Computed values

According to r2SCAN, O4SrTb2 (space group Pnma, orthorhombic) has an electron mass (along b) of 0.57 m_e, an electron mass (along c) of 0.82 m_e and an electron mass (along a) of 1.3 m_e.